Calculated properties

Compound  Space group  System  Theory  Remark  Result
gaseous MoOCl2  -  name: dichlorooxomolybdenum  B2GP-PLYP-D3(BJ)//ωB97X-D3(BJ)  not checked against measurements  vertical ionization energy 9.29 eV; adiabatic ionization potential 9.02 eV; EA (vertical) 1.95 eV; EA_adiab 2.07 eV; first VDE of the corresponding monoanion 2.12 eV
tetragonal (P42/nmc) HfO2 with Y on 6.25% of the cation sites and Nb on 6.25% of the cation sites  -  clamped to the polar phase's (001) plane at -2% biaxial strain, in its own lowest orientation, one quasi-random Hf28Y2Nb2O64 cell  LDA  the same calculation in r2SCAN+rVV10 missed its lab check; the tetragonal cell is distorted, and is tetragonal only on average  average clamped static dielectric constant 32.9; out-of-plane static dielectric constant at fixed strain, with the fourfold axis along the film normal 19.1; smallest principal static relative permittivity, strain-clamped 19.1; intermediate principal static dielectric constant at constant strain 35.3; highest principal static k value at fixed strain 44.4
rutile GeO2  #136  sodium interstitial defect (Na_{i})  DD-RSH-CAM  -  nearest-neighbor Na-O distance (charge state +1) 1.91 Å
breakup of surface-bound TaNBr2 into surface-bound TaBr2 and N fragments on (10-11)-oriented, N-terminated epsilon-phase TaN  -  -  harmonic transition-state theory on r2SCAN+rVV10//rev-vdW-DF2  the same calculation in rev-vdW-DF2 missed its lab check on barriers; the saddle has no imaginary mode on a rigid slab  log10 of the forward rate coefficient in s⁻¹ at 200 °C -6.1; log10 of the forward rate coefficient in s⁻¹ at 300 °C -2.7; log10 of the forward rate coefficient in s⁻¹ at 400 °C -0.4; common logarithm of the rate constant of the back reaction in s⁻¹ per site, at 300 °C and unit coverages 8.5
the gas-phase protolysis SiH3N(CH3)2 + HCl → SiH2ClN(CH3)2 + H2  -  -  transition-state theory with Eckart tunneling on PBE0-D3(BJ)//ωB97X-D3(BJ)  the same calculation in ωB97M-V missed its lab check on rates  log₁₀ of the second-order rate constant (cm³ molecule⁻¹ s⁻¹) in the infinite-pressure limit at 100 °C -27.3; log₁₀ of the second-order rate constant (cm³ molecule⁻¹ s⁻¹) in the infinite-pressure limit at 200 °C -24.3; log₁₀ of the second-order rate constant (cm³ molecule⁻¹ s⁻¹) in the infinite-pressure limit at 300 °C -22.4; log₁₀ of the second-order rate constant (cm³ molecule⁻¹ s⁻¹) in the infinite-pressure limit at 400 °C -21.0
amorphous HfO2 with 6.7 OH per nm²  -  reaction [I]* + Hf(NMe2)4 → NMe2* + [I]Hf(NMe2)3 (Hf(NMe2)4 = tetrakis(dimethylamido)hafnium) at a full inhibitor layer of iodoethane (bound by EtI → C2H5* + I*; 1.7 per nm²), 1.19 nm² cell, gas at 10 Pa  transition-state theory on HSE06-D3(BJ)//r2SCAN+rVV10  not checked against measurements; crowded by its periodic images; from a constrained structure, not a true saddle; one patch of a glass that a learned potential made; the constraint may raise the top; with estimated vibrations  log10 of the rate constant from the adsorbed state in s⁻¹ at 250 °C 8.2
a-SiO2  -  reaction Si-O + CH3OH → Si-OCH3 + H-O of one molecule with one Si-O bond, 3-bond average, typical sites  r2SCAN on r2SCAN+rVV10 geometries  the same calculation in r2SCAN+rVV10 missed its lab check on reaction energies; a learned potential made the glass  product-state energy with the free molecule plus empty glass as the zero of energy (negative = more stable) 0.94 eV
reaction of F⁻ with the SiH(SiH3)2–Cl cluster model of halogen-etched Si that breaks the Si–Cl bond in water  -  explicit solvation by 3 further H2O, 1 mol dm⁻³ etchant, by an associative mechanism  PBE0-D3(BJ)/SMD//B3LYP-D4  this method missed its lab check; no saddle was found, so a constrained structure stands in for it  Gibbs free energy of TS2 (Si–Cl bond cleavage) relative to the separated reactants at 25 °C 8.9 kJ mol⁻¹
clean Mo(110)  -  C atom (bonded to H, 2 C and Mo, and to Mo of the surface; C-C 1.44 to 1.48 Å, C-Mo 2.40 Å, C-surface Mo 2.55 Å; one of 2 alike) of intact adsorbed Mo(C6H6)2, surface concentration Γ = 0.89 nm⁻²  RPBE ΔSCF on r2SCAN+rVV10 geometries  not checked against measurements; partly dissociated, with a bond stretched by over 18%; at best metastable, as a reacted form is lower  core-level C 1s binding-energy shift (relative to C bonded to H, 2 C and Mo in gaseous Mo(C6H6)2, after adding the adsorbate-free surface's work function) -0.98 eV
gas-phase dissociative electron attachment e⁻ + GeMeF3 → GeF3⁻ + CH3  -  -  r2SCAN-D4//ωB97X-D3(BJ)  not checked against measurements  thermodynamic energy threshold E_thr at 0 K -0.22 eV
face-centred cubic copper (111) surface carrying one nitrogen adatom per surface cell  -  surface area per cell: 89 Å²  r2SCAN + Boltzmann transport  this method missed its lab check  complement of the specularity parameter, 1 - p (0 for specular scattering) 0.548; excess resistivity × film thickness per surface, thick-film limit 6.39 μΩ cm nm; defect cross-section for diffuse scattering 30.9 Å²; increase in ρt over the clean surface, normalized to 1 defect per nm² 3.60 μΩ cm nm
wurtzite AlN with Yb on 16.7% of the cation sites  -  stress-free, one quasi-random Al40Yb8N48 cell  GGA-PBEsol  not checked against measurements  a lattice parameter 3.220 Å; lattice parameter c 5.055 Å
Si2N2O  #36  silicon-site iron (FeSi), charge +1, spin 3/2, about C1 symmetry, nucleus: O with 1 Si at 1.64 Å and 1 Fe at 1.74 Å, 1.74 Å from the atom with the most spin  HSE  the ground state is unsure  principal component of A(¹⁷O) with the smallest absolute value -9.68 MHz; ¹⁷O A-tensor eigenvalue of intermediate magnitude -16.5 MHz; oxygen-17 hyperfine interaction tensor eigenvalue farthest from zero -29.7 MHz; core-polarization contribution to the ¹⁷O isotropic hyperfine coupling constant 8.07 MHz
Ir(111), with a quarter layer of O in fcc hollows (2×2)  -  surface O atom (bonded to 3 Ir, and to Hf of the adsorbate; 0.1 Å above the adsorbate-free surface's top heavy atom) beside intact adsorbed Hf(NMe2)4, coverage 0.98 per nm²  r2SCAN ΔSCF on r2SCAN+rVV10 geometries  its lab check passed, but had no case like this  O 1s binding energy (referenced to the Fermi level, calibrated to one measured line) 530.41 eV
Ge in place of one Si atom 3.0 Å below the Co/Si-terminated CoSi(100) surface  -  -  r2SCAN+rVV10 on rescaled rev-vdW-DF2 geometries  the same calculation in rev-vdW-DF2 missed its lab check on pure metals; the slab may have a lower magnetic state; the clean slab may be magnetic  E_sub (Ge replacing Si, solid Ge and Si as references) 1.02 eV
Si(100)-(2×1):H with one H per dimer atom  -  bis(2,4-dimethylpentadienyl)ruthenium adsorbed, in-plane cell area 1.18 nm²  r2SCAN+rVV10  crowded by its periodic images  adsorption-induced change in cell dipole moment, positive with the positive end outward 0.31 e Å; vibrational zero-point term in the adsorption energy 0.00 eV; adsorption entropy ΔS_ads at 250 °C and 1 bar, harmonic approximation -182 J/(mol K)